Simulation summary

r²SCAN predicts that TaInBiO6 (space group P4_2nm) has a ħω_p of 2.29 eV, an rms band velocity at the Fermi level of 3.78 ×10⁵ m/s, a λ × ρ_0 of 35.8 ×10⁻¹⁶ Ω m², a smallest intraband plasma frequency of 0.78 eV, a highest plasma frequency ω_p in any direction of 2.76 eV and a ρλ product along the best axis of 24.9 ×10⁻¹⁶ Ω m². r²SCAN gives Co6AuP4 (space group P-6m2) a N(E_F) of 0.27 per eV per atom. HSE06 gives C10H32CoN6O16S2 (space group P-1) a computed band gap of 3.57 eV. r²SCAN+rVV10 predicts that CaC8O4F4·4H2O (space group P21/m) has an EFG tensor eigenvalue V_zz for Ca of 1.81 ×10²¹ V/m², a quadrupole asymmetry parameter for calcium of 0.63, a Ca quadrupolar coupling magnitude of 1.79 MHz and a highest nuclear quadrupole resonance frequency of calcium of 0.367 MHz. r²SCAN+U gives Ba2CrNbO6 (space group P63/mmc) a hole effective mass m_h* in the (001) plane of 5.1 m_0 and a c-axis hole mass m_h,c of 47 m_0. r²SCAN+rVV10 gives AcSrTlBr6 (space group P-31c) an E_hull of 107 meV per atom, a crystal binding energy relative to isolated atoms of 3.88 eV/atom, a calculated density of 4.60 g/cm³ and a heat of formation with spin-orbit effects included of -1.960 eV/atom. r²SCAN+rVV10 gives AgH2F6 (space group C2/m) a b-axis hole effective mass of 3.1 m_0 and a hole eff. mass (a direction) of 3.7 m_0. r²SCAN+rVV10 gives Ba2PdAuP2 (space group P-6m2) a wavelength of the dip in R(λ) of 730 nm and a reflectivity at the bottom of the spectral dip of 27 %. HSE06 predicts that OsTiCaO6 (space group C2) has a max. abs. magnetic moment per Os atom (within atomic spheres) of 0.87 Bohr magnetons and a max. abs. magnetic moment per O atom (within atomic spheres) of 0.14 Bohr magnetons. r²SCAN+rVV10 predicts that HfAg2Br6 (space group R-3) has an EFG tensor eigenvalue V_zz for Br of 14.2 ×10²¹ V/m², a quadrupole asymmetry parameter for bromine of 0.12, a Br quadrupolar coupling magnitude of 106 MHz and a highest nuclear quadrupole resonance frequency of bromine of 53.3 MHz. r²SCAN+rVV10 predicts that PbCN2 (space group Pnma) has a ⟨q_Bader⟩(Pb) of 1.33 e, a ⟨q_Bader⟩(C) of 1.73 e and a ⟨q_Bader⟩(N) of -1.53 e. r²SCAN gives Yb2C3N6 (space group R-3c) an electron DOS effective mass of 16 m_0, an effective density of states in the conduction band at room temperature of 1.6e+21 cm^-3, an energy offset of the next same-spin conduction band of 0.00 eV, an E_CBM(opposite spin) − E_CBM of 4.12 eV, a hole mass of 2.1 m_0 and a m_dh* of 1.2 m_0. r²SCAN gives AuNaF4 (space group I4/mcm) a valence-band separation E_v1 − E_v2 of 0.04 eV. r²SCAN gives Dy2Zn(SO4)2(TeO3)2 (space group P-1) a formation energy per atom of -2.09 eV/atom. r²SCAN gives InAuCuPt (space group I-4m2) a ⟨q_Bader⟩(Pt) of -0.68 e, a ⟨q_Bader⟩(Cu) of 0.24 e, a ⟨q_Bader⟩(Au) of -0.46 e and a ⟨q_Bader⟩(In) of 0.90 e. r²SCAN gives Al4Ni2LaCa (space group Amm2) a single-crystal elastic constant C11 of 141 GPa, a single-crystal elastic constant C12 of 57.0 GPa, a single-crystal elastic constant C13 of 45.4 GPa, a single-crystal elastic constant C22 of 153 GPa, a single-crystal elastic constant C23 of 48.5 GPa and a single-crystal elastic constant C33 of 86.3 GPa.